gas-phase decomposition of the Bi(SH)3⁻ anion to SH⁻ and neutral Bi(SH)2 | ωB97M-V//ωB97X-D3(BJ) (remark: not checked against measurements) | ΔE_diss(0 K): 1.52 eV